YCoSi2 (space group Cmcm, no. 63) by r2SCAN with spin–orbit coupling + Boltzmann transport (remark: the same calculation in r2SCAN missed its lab check) -> electron-phonon resistivity at 373 K along [100] 27.2 μΩ cm, ρb(373 K), phonon-limited 96.3 μΩ cm, phonon-limited electrical resistivity along c at 373 K 20.7 μΩ cm, ρph,avg at 373 K (average over directions) 31.4 μΩ cm
CoPtO2 delafossite by r2SCAN with spin–orbit coupling + Boltzmann transport (remark: the same calculation in r2SCAN missed its lab check) -> electron-phonon resistivity at 373 K along [100] 2.84 μΩ cm, phonon-limited electrical resistivity along c at 373 K 6940 μΩ cm, ρph,avg at 373 K (average over directions) 4.26 μΩ cm
Ca2Pt2Cd (space group Immm, no. 71) by RPBE + Boltzmann transport (remark: the same calculation in r2SCAN missed its lab check) -> electron-phonon resistivity at 373 K along [100] 11.5 μΩ cm, ρb(373 K), phonon-limited 12.4 μΩ cm, phonon-limited electrical resistivity along c at 373 K 17.4 μΩ cm, ρph,avg at 373 K (average over directions) 13.3 μΩ cm